Calculated properties

4H-silicon carbide (P6$_3$mc), Mo$_{Si}$, 4H polytype, charge -1, spin 3/2, on the quasi-cubic site of Si, about Cs symmetry, nucleus: Si with 4 C at 1.84 to 1.90 Å, 3.09 Å from the atom with the most spin, mean of 2 alike
functional: r2SCAN on HSE06 geometries
site spin magnetisation (Voronoi-cell integration): 0.063 electrons

adsorbate-free Pt(111), O atom (in CO; bonded to C; one of 2 alike) of the adsorbed product of the step W(CO)5* → W(CO)4* + CO* (earlier: W(CO)6 dissociates at its bond to CO), coverage 0.94 per nm²
functional: RPBE ΔSCF on r2SCAN+rVV10 geometries
remark: its lab check passed, but had no case like this; the program warned about the relaxation's electronic state; the product may have lower forms
O 1s core-level binding energy relative to E$_F$ (calibrated against one experimental peak): 530.39 eV

hydroxylated α-Al$_2$O$_3$(0001) (15.3 bridging OH/nm²), Al atom (in AlBr2; bonded to 2 Br, and to 3 O of the surface) of the adsorbed product of the step O-H* + AlBr3 → O-AlBr2* + HBr, coverage 0.73 per nm²
functional: r2SCAN on r2SCAN+rVV10 geometries
remark: the product may have lower forms
Al Bader charge (ground state): 2.44 e
Bader charge on core-ionised Al, counting the hole's positive charge: 2.58 e
number of electrons gained by the adsorbate on core-hole formation from Bader analysis, which overestimates the charge transfer: 0.34

Hf$_{0.5}$Zr$_{0.5}$O$_2$ in the monoclinic P21/c phase, Sc substituting on 3.12% of cation sites and F on 1.56% of anion sites, stress-free, one quasi-random Zr16Hf15ScO63F cell
functional: LDA
remark: not checked against measurements
⟨ε$_∞$⟩: 5.10

MgZnSe2 (P-4m2), P on Zn's site, an ordered alloy, with the pure elements as reservoirs
functional: rev-vdW-DF2 with HSE06 band edges
remark: not checked against measurements
formation energy ΔE$_f$ with the Fermi level at the center of the bandgap: 2.97 eV
equilibrium charge state for a mid-gap Fermi level: 1 e

the reaction TaCl5* → TaCl4* + Cl* on Si-terminated TaSi2(10-12) precovered with 13.8 H per nm², 1.53 nm² cell
functional: harmonic transition-state theory on optB88-vdW//rev-vdW-DF2
remark: the same calculation in rev-vdW-DF2 missed its lab check on clean surfaces' barriers; the surface itself rearranges; any barrier to entering the layer is left out; may be too fast, as any rise to the separated fragments isn't counted
log10(s$_r$) at 300 °C, with s$_r$ the reactive sticking coefficient without blocking by the layer: -3.9

Ge(111) with a full top-site H termination (one H per top Ge atom) after adsorbing 1.6 HCl per nm², 1.25 nm² cell
functional: r2SCAN+rVV10
remark: a rebuilt layer, which a real surface needn't reach
mean Bader charge of added Cl bonded to 1 H: -0.37 e
average Cl–H bond length of added Cl bonded to 1 H: 1.297 Å

greenockite (cadmium sulphide), substitutional vanadium on the Cd site
functional: r2SCAN+rVV10 with HSE06 band edges
remark: this method missed its lab check on levels
ZPL position for hole capture by a center of charge 0: 1.92 eV
relaxation energy for hole capture in charge state 0: 0.37 eV
⟨ħω⟩ (h⁺ capture, initial q = 0): 32 meV
lower bound on the electron–phonon coupling strength (Huang–Rhys S) for hole capture at defect charge 0: 11.3
classical nonradiative hole-trapping barrier (defect charge 0 before capture): 1.65 eV
photoluminescence linewidth at 300 K for recombination of a valence-band hole with the defect in charge state 0: 0.34 eV

HF$_2$⁻-induced splitting of Si(OH)$_3$-N(CH$_3$)SiH$_3$ (SiCN model cluster) at its Si–N bond under aqueous conditions, 3 further explicit waters, etchant at 1 mol/L, associative path
functional: r2SCAN-D4/SMD//B3LYP-D4
remark: this method missed its lab check
Gibbs free energy of the reactant complex relative to the separated reactants at 25 °C: -1.4 kJ/mol
ΔG‡(TS1) vs. separated reactants (Si–F formation, 25 °C): 43.0 kJ/mol
ΔG(INT) vs. separated reactants (adduct, 25 °C): -14.1 kJ/mol
Gibbs free energy of TS2 (Si–N bond cleavage) relative to the separated reactants at 25 °C: -13.0 kJ/mol
Gibbs free energy change from the separated reactants to the product complex at 25 °C: -52.4 kJ/mol

[Pt(C$_5$H$_7$O$_2$)(OH)$_3$(H$_2$O)$_2$]⁰(aq), octahedral, singlet, ligand bound by 1 C; ligand, in any protonation state: acetylacetonate
functional: ωB97M-V/SMD//B3LYP-D4 with no outer waters
WBI between Pt and the ligand's donor C: 0.68
min. Pt–O(hydroxo) Wiberg bond order (WBO): 0.45
maximum Pt–OH Wiberg bond index: 0.59
lowest Pt–H2O bond order (Wiberg): 0.16
WBI_max(Pt–OH₂): 0.26

reaction H2* → 2 H* on Al/Ir-terminated IrAl(110) precovered with 3.9 Al per nm², 1.02 nm² cell
functional: harmonic transition-state theory on rev-vdW-DF2
remark: this method missed its lab check on clean surfaces' barriers
log10 of the forward rate constant in s⁻¹ at 200 °C: -1.6
log10 of the forward rate constant in s⁻¹ at 300 °C: 0.3
log10 of the forward rate constant in s⁻¹ at 400 °C: 1.7
common logarithm of the rate constant of the back reaction in s⁻¹ per site, at 300 °C and unit coverages: -7.6
log10 of the reaction probability per gas-surface collision at 300 °C: -11.4

gaseous SnHBr3, name: tribromohydridotin
functional: binary-encounter-Bethe (BEB) theory on G0W0 levels//ωB97X-D3(BJ)
remark: this method missed its lab check
maximum total electron ionization cross section σ$_{max}$: 16.8 Å²

Nb in place of one Rh atom 0.5 Å below the Si-terminated MnP-type RhSi(011) surface, axes b < a < c
functional: rev-vdW-DF2
remark: this method missed its lab check on pure metals
substitutional energy of Nb at the Rh site (μ_Nb and μ_Rh from the pure solids): 1.81 eV
energy change on moving the impurity to this site from an equivalent site 3.3 Å below the surface: 0.15 eV

aqueous-phase Hf–N bond scission by F⁻ in the model cluster Hf(OH)$_3$-NHHf(OH)$_3$ for the oxidised surface of hafnium nitride, 3 further explicit waters, etchant at 1 mol/L, a path on which the metal first binds the new group
functional: r2SCAN-D4/SMD//B3LYP-D4
remark: this method missed its lab check; includes the metal's uptake of water; the metal may hold too few waters; forms with a further bridge, which can be much lower, were left out
Gibbs free energy of TS2 (Hf–N bond cleavage) relative to the separated reactants at 25 °C: -131.2 kJ/mol

amorphous In-Ga-Zn-O (In:Ga:Zn = 3:2:1), O atom (bonded to 2 In and 1 Ga at 1.85 to 2.10 Å), defect-free, quenched sample 5
functional: HSE06 on r2SCAN geometries
remark: such values missed their lab check; a learned potential made the glass
nuclear quadrupole coupling constant C_Q of ¹⁷O: 5.84 MHz

baddeleyite-type hafnia, W$_{i}$, net spin 1 μB at charge -1 and 0 μB at charge -2
functional: HISS
mass-weighted atomic displacement between the relaxed -1 and -2 charge states: 5.88 amu^½ Å
largest atom displacement on changing charge state, -1/-2: 0.33 Å

zinc-blende SiGe (F$\bar{4}$3m), H$_{i}$-O$_{i}$ pair, an ordered alloy, net spin 1 μB at charge 0 and 0 μB at charge -1
functional: r²SCAN
remark: one charge is never the lowest (negative U); from an extrapolated curve; such barriers missed their lab check, and real ones can be far lower
classical activation energy for electron capture at charge 0, from the CC diagram: 0.01 eV
Marcus barrier height for electron trapping at the defect with charge 0: 0.03 eV
classical hole-capture energy barrier from the crossing of the configuration-coordinate curves, initial charge -1: 0.00 eV
Marcus activation energy for hole capture by the defect in charge state -1: 0.01 eV

film of HfO$_2$ on SiO$_2$-covered Si(001), added O atom (bonded to 2 Si at 1.58 to 1.63 Å with an angle of 151°; 3.1 Å into the amorphous SiO2 from the SiO2/HfO2 interface nearest the channel's upper face) at interstitial O (charge -2; 3.1 Å into the amorphous SiO2 from the SiO2/HfO2 interface nearest the channel's upper face) in a stack
functional: PBEsol ΔSCF on HSE06 geometries
remark: atoms' shifts narrowly missed their lab check; one small model of the interface; includes a wider rearrangement of the stack; atoms move off their sites
O 1s binding energy shift with respect to the average peak position within the amorphous SiO$_2$ on top of the channel without the defect: -0.36 eV
initial-state part of the O 1s CLS referenced to the defect-free amorphous SiO$_2$ mean line on the channel's upper face: -0.56 eV
final-state (screening) part of the O 1s shift relative to the mean line inside the amorphous SiO$_2$ on the channel's upper face without the defect: 0.20 eV

hydroxylated monoclinic ZrO$_2$($\bar{1}$11) surface (4.5 bridging OH/nm²), Hf atom (bonded to 4 Br, and to 2 O of the surface) of intact adsorbed HfBr4, coverage 0.75 per nm²
functional: PBEsol ΔSCF on r2SCAN+rVV10 geometries
remark: its lab check passed, but had no case like this; its calibration, in a metal, may not carry over; a bond of the surface opens; less sure for a transition metal in a compound
binding energy E$_b$ of the hafnium 4f7/2 level with respect to the vacuum level of the surface without adsorbates (calibrated to one measured line): 21.18 eV

the reaction Ir(cod)(Cp)* → Ir(cyclo[CCHCHCHCH])(cod)* + H* on Ir(211), cod: 1,5-cyclooctadiene
functional: harmonic transition-state theory on rev-vdW-DF2
remark: this method missed its lab check on barriers; an adsorbate's ring lies on the surface, and has nearly left its metal; the barrier may be far too high, as the path may not begin at the reactant's lowest pose; DFT didn't follow the whole path
log10 of the forward rate constant in s⁻¹ at 200 °C: 1.7
log10 of the forward rate constant in s⁻¹ at 300 °C: 3.6
log10 of the forward rate constant in s⁻¹ at 400 °C: 4.9
common logarithm of the rate constant of the back reaction in s⁻¹ per site, at 300 °C and unit coverages: -11.0

Au (gold) (Fm$\bar{3}$m), Ir diffusion by exchange with a vacancy, on Au's site, paired with a vacancy of Au
functional: r²SCAN
remark: this method missed its lab check on differences between solutes
activation energy of diffusion with equilibrium vacancies: 1.91 eV
activation energy of diffusion at a fixed vacancy concentration: 1.48 eV

AlN (P63mc), ordered alloy with B on 1 of 4 Al sites, wurtzite structure, neutral Al3BN4 cell of symmetry Cm, B fills whole (0001) planes, in shear on (10-10) along [-12-10], other stresses relaxed
functional: r²SCAN
remark: the cell distorts with no load, and only one orientation of that was followed; B has broken a bond, so the cell is no longer wurtzite
separation of the aluminum–nitrogen neighbours most extended by the load when sheared to 17.5% strain: 1.896 Å
separation of the aluminum–nitrogen neighbours most extended by the load when sheared to 21% strain: 1.902 Å
separation of the aluminum–nitrogen neighbours most extended by the load when sheared to 22.8% strain: 1.905 Å
separation of the aluminum–nitrogen neighbours most extended by the load when sheared to 24.5% strain: 1.907 Å

Mo (molybdenum) (Im$\bar{3}$m), Be$_{Mo}$
functional: optB86b-vdW on r2SCAN geometries
remark: not checked against measurements
E$_{sol}$(Be) vs. bulk Be: 0.57 eV

polar Pca2₁ ZrO$_2$ with cation-site fractions of 3.12% Ga and 3.12% V, stress-free, one quasi-random Zr30GaVO64 cell, single domain, axis 1 the long one and 3 along the polarization as counted from fluorite
functional: LDA
remark: not checked against measurements
elastic modulus C44: 77 GPa
elastic modulus C55: 78 GPa
elastic modulus C66: 111 GPa

clean hexagonal La$_2$O$_3$(0001), band of the antisymmetric La-O stretch of O bonded to three La and Si (2 modes per cell) at the reacting site after the step SiMe3(NMe2) → SiMe3* + NMe2*, 1.2 nm² cell
functional: rev-vdW-DF2
remark: not checked against measurements; the product may have lower forms; less sure, as it couples to atoms that were held
absolute IR intensity A per cell (E-field perpendicular to the surface): 0.7 km/mol

Sb/Cu(100), single adatom at a close-packed step
functional: transition-state theory on PBEsol with r2SCAN+rVV10's prefactor
remark: the same calculation in r2SCAN+rVV10 missed its lab check on barriers
intralayer hop rate per path on the terrace, 25 °C: 5.6 s⁻¹
intralayer hop rate per path on the terrace, 100 °C: 1200 s⁻¹
intralayer hop rate per path on the terrace, 250 °C: 570000 s⁻¹
intralayer hop rate per path on the terrace, 400 °C: 1.7e+07 s⁻¹

amorphous Ga-Zn oxide (Ga:Zn = 1:1), Ga atom (bonded to 4 O; 3.83 Å from the defect) at an O vacancy holding two H (charge +2; as one H on metal and a hydroxyl; the missing O was bonded to 1 Ga and 2 Zn; nearest metals Ga at 1.7 Å, Zn at 2.1 Å, Zn at 2.1 Å, Zn at 2.9 Å and Zn at 3.8 Å)
functional: HSE06 on r2SCAN geometries
remark: such values missed their lab check; a learned potential made the glass
⁷¹Ga quadrupole coupling constant (C_Q): -14.5 MHz

Ga-Zn-O in the amorphous phase (Ga:Zn at. ratio 1:5), Zn atom (bonded to 4 O; 3.91 Å from the defect) at an O vacancy (charge +2; the missing O was bonded to 4 Zn; nearest metals Zn at 2.1 Å, Zn at 2.6 Å, Zn at 2.7 Å, Zn at 2.8 Å and Zn at 3.4 Å)
functional: r²SCAN
remark: such values missed their lab check; a learned potential made the glass
⁶⁷Zn quadrupole coupling constant (C_Q): -7.8 MHz
EFG asymmetry parameter η: 0.53

interstitial O near the interface of SiO2 on Si0.75Ge0.25(001) strained to Si, 1.0 Å into the Si0.75Ge0.25 from interface 2, bonded to 2 Si at charge 0
functional: HSE
remark: one site in one model
total spin moment in charge state 0: 0.00 μB
shortest bond length of the O atom, to Si, charge state 0: 1.604 Å
IAO charge of the O atom, charge state 0: -0.92 e

cubic diamond (carbon), Te$_{C}$-V$_{C}$ pair, in the lowest form on its migration path
functional: HSE
remark: depends on the cell's size; the same calculation in r2SCAN missed its lab check
V$_{rel}$ (q = 0): 10.2 Å^3

reaction of PtF$_6$ with HI to form PtF$_5$I and HF in the gas phase
functional: transition-state theory with Eckart tunneling on PBE0-D3(BJ)//ωB97X-D3(BJ)
remark: the same calculation in ωB97M-V missed its lab check on rates; in ωB97M-V at 300 °C it's limited by collisions, so only an upper bound; one step's saddle wasn't found in DFT; overstated, as the saddle lies below the reactants; strong spin-orbit coupling is left out
log10 of the high-pressure-limit rate constant (cm³ molecule⁻¹ s⁻¹) at 100 °C: -9.6
log10 of the high-pressure-limit rate constant (cm³ molecule⁻¹ s⁻¹) at 200 °C: -9.6
log10 of the high-pressure-limit rate constant (cm³ molecule⁻¹ s⁻¹) at 300 °C: -9.5
log10 of the high-pressure-limit rate constant (cm³ molecule⁻¹ s⁻¹) at 400 °C: -9.5

a-InGaZnO$_4$ with 6.9 surface OH sites per nm², band of the bend of OH bonded to Ga (the higher in wavenumber of 2 such; one mode per cell) at the reacting site before the step O-H* + O-AlCl2* → (O)2AlCl* + HCl (earlier: AlCl3 monomer binds at O-H and loses Cl as HCl), 1.2 nm² cell
functional: GGA-PBEsol
remark: not checked against measurements; one small patch, and a learned potential made the glass; other bonds also changed, which the equation doesn't show; rough, from few k-points
in-plane infrared intensity I$_x$ + I$_y$ per cell: 160 km/mol